## gas-phase reaction PH2(vinyl) → PH + C2H4
PBE0-D3(BJ) results
imaginary frequency of the transition state (absolute value): 1029 cm^-1
interatomic distance between phosphorus and hydrogen in the transition state, for the bond that breaks: 1.833 Å
interatomic distance between phosphorus and carbon in the transition state, for the bond that breaks: 1.861 Å
RTS(C-H) for bond formation: 1.177 Å

## gas-phase reaction In(NEtMe) → InH + MeN=CHMe
PBE0-D3(BJ) results
imaginary frequency of the transition state (absolute value): 533 cm^-1
interatomic distance between carbon and hydrogen in the transition state, for the bond that breaks: 1.852 Å
interatomic distance between indium and nitrogen in the transition state, for the bond that breaks: 2.438 Å
RTS(In-H) for bond formation: 1.950 Å

## the gas-phase reaction BiH2(NiPr2) → BiH + HNiPr2
PBE0-D3(BJ) results
imaginary frequency of the transition state (absolute value): 1379 cm^-1
interatomic distance between bismuth and hydrogen in the transition state, for the bond that breaks: 1.858 Å
interatomic distance between bismuth and nitrogen in the transition state, for the bond that breaks: 2.299 Å
RTS(N-H) for bond formation: 1.569 Å

## gas-phase reaction ScEt3 + NH3 → ScEt2(NH2) + C2H6
PBE0-D3(BJ) results
imaginary frequency of the transition state (absolute value): 1310 cm^-1
interatomic distance between nitrogen and hydrogen in the transition state, for the bond that breaks: 1.311 Å
interatomic distance between scandium and carbon in the transition state, for the bond that breaks: 2.369 Å
RTS(C-H) for bond formation: 1.472 Å
RTS(Sc-N) for bond formation: 2.135 Å

## gas-phase reaction Si2H6 + HF → SiH2(SiH3)F + H2
PBE0-D3(BJ) results
imaginary frequency of the transition state (absolute value): 1114 cm^-1
interatomic distance between fluorine and hydrogen in the transition state, for the bond that breaks: 1.232 Å
interatomic distance between silicon and hydrogen in the transition state, for the bond that breaks: 1.702 Å
d‡(H···H), forming bond: 0.953 Å
RTS(Si-F) for bond formation: 1.973 Å

## gas-phase reaction Ir(MeCp)(chd) + H2O → Ir(OH)(chd) + MeCpH, chd: 1,3-cyclohexadiene
PBE0-D3(BJ) results
imaginary frequency of the transition state (absolute value): 1002 cm^-1
interatomic distance between oxygen and hydrogen in the transition state, for the bond that breaks: 1.328 Å
interatomic distance between iridium and carbon in the transition state, for the bond that breaks: 3.009 Å
RTS(C-H) for bond formation: 1.285 Å
RTS(Ir-O) for bond formation: 2.077 Å

## gas-phase reaction Si5H12 + H2O → Si(SiH3)3(OH) + SiH4
PBE0-D3(BJ) results
imaginary frequency of the transition state (absolute value): 354 cm^-1
interatomic distance between oxygen and hydrogen in the transition state, for the bond that breaks: 1.048 Å
R(Si-Si) at the transition state, bond breaking: 2.890 Å
RTS(Si-H) for bond formation: 2.104 Å
RTS(Si-O) for bond formation: 1.883 Å

## gas-phase reaction SiF3(OiPr) → SiF3(OH) + propene
PBE0-D3(BJ) results
imaginary frequency of the transition state (absolute value): 1202 cm^-1
interatomic distance between carbon and hydrogen in the transition state, for the bond that breaks: 1.233 Å
interatomic distance between oxygen and carbon in the transition state, for the bond that breaks: 2.193 Å
RTS(O-H) for bond formation: 1.478 Å

## gas-phase reaction ZnEt2 + H2S → ZnEt(SH) + C2H6
PBE0-D3(BJ) results
imaginary frequency of the transition state (absolute value): 1131 cm^-1
interatomic distance between sulfur and hydrogen in the transition state, for the bond that breaks: 1.628 Å
interatomic distance between zinc and carbon in the transition state, for the bond that breaks: 2.117 Å
RTS(C-H) for bond formation: 1.521 Å
RTS(Zn-S) for bond formation: 2.545 Å

## gas-phase reaction Si(nPr)Cl3 + NH3 → Si(nPr)Cl2(NH2) + HCl
PBE0-D3(BJ) results
imaginary frequency of the transition state (absolute value): 146 cm^-1
interatomic distance between nitrogen and hydrogen in the transition state, for the bond that breaks: 1.080 Å
interatomic distance between silicon and chlorine in the transition state, for the bond that breaks: 2.891 Å
RTS(Cl-H) for bond formation: 1.856 Å
RTS(Si-N) for bond formation: 1.850 Å

## gas-phase reaction Cu(dmap)2 + H2 → CuH(dmap) + Hdmap, dmap: 1-dimethylamino-2-propoxo
PBE0-D3(BJ) results
imaginary frequency of the transition state (absolute value): 1184 cm^-1
R(H-H) at the transition state, bond breaking: 1.012 Å
interatomic distance between copper and oxygen in the transition state, for the bond that breaks: 2.210 Å
RTS(O-H) for bond formation: 1.262 Å
RTS(Cu-H) for bond formation: 1.897 Å

## gas-phase reaction AlHMe2 + H2O → AlMe2(OH) + H2
PBE0-D3(BJ) results
imaginary frequency of the transition state (absolute value): 1179 cm^-1
interatomic distance between oxygen and hydrogen in the transition state, for the bond that breaks: 1.216 Å
interatomic distance between aluminum and hydrogen in the transition state, for the bond that breaks: 1.785 Å
d‡(H···H), forming bond: 1.074 Å
RTS(Al-O) for bond formation: 1.888 Å

## the gas-phase reaction AsH2Ph → AsH + C6H6
PBE0-D3(BJ) results
imaginary frequency of the transition state (absolute value): 293 cm^-1
interatomic distance between arsenic and hydrogen in the transition state, for the bond that breaks: 1.982 Å
interatomic distance between arsenic and carbon in the transition state, for the bond that breaks: 2.287 Å
RTS(C-H) for bond formation: 1.127 Å

## gas-phase reaction HfBr4 + HF → HfFBr3 + HBr
PBE0-D3(BJ) results
imaginary frequency of the transition state (absolute value): 473 cm^-1
interatomic distance between fluorine and hydrogen in the transition state, for the bond that breaks: 1.233 Å
interatomic distance between hafnium and bromine in the transition state, for the bond that breaks: 2.829 Å
RTS(Br-H) for bond formation: 1.620 Å
RTS(Hf-F) for bond formation: 2.059 Å

## gas-phase reaction SiH3OCH(CH2N(CH3)2)(CH3) → SiHOCH(CH2N(CH3)2)(CH3) + H2
PBE0-D3(BJ) results
magnitude of the imaginary frequency at the transition state: 1266 cm^-1
shortest Si-H distance in the transition state (breaking bond): 1.516 Å
longest Si-H distance in the transition state (breaking bond): 1.743 Å
d(H–H) at the saddle point for the bond being formed: 1.179 Å

## the gas-phase reaction MoCl4(PMe3)2 + H2 → MoHCl3(PMe3)2 + HCl
PBE0-D3(BJ) results
imaginary frequency of the transition state (absolute value): 423 cm^-1
R(H-H) at the transition state, bond breaking: 1.615 Å
interatomic distance between molybdenum and chlorine in the transition state, for the bond that breaks: 2.787 Å
RTS(Cl-H) for bond formation: 1.317 Å
RTS(Mo-H) for bond formation: 1.714 Å

## gas-phase reaction SnMe3(NEtMe) → SnHMe3 + MeN=CHMe
PBE0-D3(BJ) results
imaginary frequency of the transition state (absolute value): 883 cm^-1
interatomic distance between carbon and hydrogen in the transition state, for the bond that breaks: 1.506 Å
interatomic distance between tin and nitrogen in the transition state, for the bond that breaks: 2.425 Å
RTS(Sn-H) for bond formation: 1.966 Å

## the gas-phase reaction In(OiPr)3 + H2S → In(OiPr)2(SH) + iPrOH
PBE0-D3(BJ) results
imaginary frequency of the transition state (absolute value): 176 cm^-1
interatomic distance between sulfur and hydrogen in the transition state, for the bond that breaks: 1.435 Å
interatomic distance between indium and oxygen in the transition state, for the bond that breaks: 2.068 Å
RTS(O-H) for bond formation: 1.598 Å
RTS(In-S) for bond formation: 2.696 Å

## gas-phase reaction La(NEtMe)3 + H2O → La(NEtMe)2(OH) + HNEtMe
ωB97M-V results
imaginary frequency of the transition state (absolute value): 245 cm^-1
interatomic distance between oxygen and hydrogen in the transition state, for the bond that breaks: 1.075 Å
interatomic distance between lanthanum and nitrogen in the transition state, for the bond that breaks: 2.450 Å
RTS(N-H) for bond formation: 1.549 Å
RTS(La-O) for bond formation: 2.561 Å

## the gas-phase reaction Ge(OMe)4 + H2S → Ge(OMe)3(SH) + MeOH
PBE0-D3(BJ) results
imaginary frequency of the transition state (absolute value): 835 cm^-1
interatomic distance between sulfur and hydrogen in the transition state, for the bond that breaks: 1.606 Å
interatomic distance between germanium and oxygen in the transition state, for the bond that breaks: 1.895 Å
RTS(O-H) for bond formation: 1.223 Å
RTS(Ge-S) for bond formation: 2.697 Å

## gas-phase reaction As(OMe)3 → AsH(OMe)2 + HCHO
PBE0-D3(BJ) results
imaginary frequency of the transition state (absolute value): 334 cm^-1
interatomic distance between carbon and hydrogen in the transition state, for the bond that breaks: 1.295 Å
interatomic distance between arsenic and oxygen in the transition state, for the bond that breaks: 2.219 Å
RTS(As-H) for bond formation: 1.817 Å

## gas-phase reaction AlH(CH3)2 → Al(CH2)(CH3) + H2
PBE0-D3(BJ) results
magnitude of the imaginary frequency at the transition state: 794 cm^-1
C-H separation at the saddle point for the dissociating bond: 1.769 Å
Al-H separation at the saddle point for the dissociating bond: 1.808 Å
d(H–H) at the saddle point for the bond being formed: 0.923 Å

## gas-phase reaction BiPh3 + H2O → BiPh2(OH) + C6H6
PBE0-D3(BJ) results
imaginary frequency of the transition state (absolute value): 1059 cm^-1
interatomic distance between oxygen and hydrogen in the transition state, for the bond that breaks: 1.344 Å
interatomic distance between bismuth and carbon in the transition state, for the bond that breaks: 2.543 Å
RTS(C-H) for bond formation: 1.269 Å
RTS(Bi-O) for bond formation: 2.485 Å

## gas-phase reaction cyclo[CH(SiI3)CHCHCHCH] → cyclo[CHCHCHCHCHI] + SiI2
PBE0-D3(BJ) results
magnitude of the imaginary frequency at the transition state: 263 cm^-1
Si-I separation at the saddle point for the dissociating bond: 3.418 Å
Si-C separation at the saddle point for the dissociating bond: 2.795 Å
r(C···I) of the newly forming bond in the transition structure: 2.759 Å

## gas-phase reaction YMe3 + NH3 → YMe2(NH2) + CH4
PBE0-D3(BJ) results
imaginary frequency of the transition state (absolute value): 1303 cm^-1
interatomic distance between nitrogen and hydrogen in the transition state, for the bond that breaks: 1.312 Å
interatomic distance between yttrium and carbon in the transition state, for the bond that breaks: 2.485 Å
RTS(C-H) for bond formation: 1.476 Å
RTS(Y-N) for bond formation: 2.278 Å

## the gas-phase reaction B(OtBu)3 + HF → BF(OtBu)2 + tBuOH
PBE0-D3(BJ) results
imaginary frequency of the transition state (absolute value): 888 cm^-1
interatomic distance between fluorine and hydrogen in the transition state, for the bond that breaks: 1.225 Å
interatomic distance between boron and oxygen in the transition state, for the bond that breaks: 1.522 Å
RTS(O-H) for bond formation: 1.133 Å
RTS(B-F) for bond formation: 1.799 Å

## the gas-phase reaction AlMe2(OiPr) + HF → AlMeF(OiPr) + CH4
PBE0-D3(BJ) results
imaginary frequency of the transition state (absolute value): 392 cm^-1
interatomic distance between fluorine and hydrogen in the transition state, for the bond that breaks: 1.030 Å
interatomic distance between aluminum and carbon in the transition state, for the bond that breaks: 2.058 Å
RTS(C-H) for bond formation: 1.634 Å
RTS(Al-F) for bond formation: 1.985 Å

## gas-phase reaction Ni(CH2CHCH2)2 → Ni + CH2CHCH2CH2CHCH2
PBE0-D3(BJ) results
magnitude of the imaginary frequency at the transition state: 339 cm^-1
Ni-C separation at the saddle point for the dissociating bond: 2.117 Å
d(C–C) at the saddle point for the bond being formed: 1.881 Å

## gas-phase reaction SiHMe(OEt)2 + HF → SiHF(OEt)2 + CH4
PBE0-D3(BJ) results
imaginary frequency of the transition state (absolute value): 883 cm^-1
interatomic distance between fluorine and hydrogen in the transition state, for the bond that breaks: 1.216 Å
interatomic distance between silicon and carbon in the transition state, for the bond that breaks: 2.114 Å
RTS(C-H) for bond formation: 1.308 Å
RTS(Si-F) for bond formation: 2.021 Å

## gas-phase reaction ZnMe(NHEt) → ZnHMe + HN=CHMe
PBE0-D3(BJ) results
imaginary frequency of the transition state (absolute value): 642 cm^-1
interatomic distance between carbon and hydrogen in the transition state, for the bond that breaks: 1.680 Å
interatomic distance between zinc and nitrogen in the transition state, for the bond that breaks: 2.049 Å
RTS(Zn-H) for bond formation: 1.673 Å

## the gas-phase reaction CrO2Et2 → CrO2HEt + C2H4
ωB97M-V results
imaginary frequency of the transition state (absolute value): 82 cm^-1
interatomic distance between carbon and hydrogen in the transition state, for the bond that breaks: 2.182 Å
interatomic distance between chromium and carbon in the transition state, for the bond that breaks: 2.688 Å
RTS(Cr-H) for bond formation: 1.553 Å

## gas-phase reaction Si(CH3)3(OH) → Si(CH2)(CH3)2 + H2O
PBE0-D3(BJ) results
magnitude of the imaginary frequency at the transition state: 321 cm^-1
C-H separation at the saddle point for the dissociating bond: 1.893 Å
Si-O separation at the saddle point for the dissociating bond: 1.994 Å
r(O···H) of the newly forming bond in the transition structure: 1.045 Å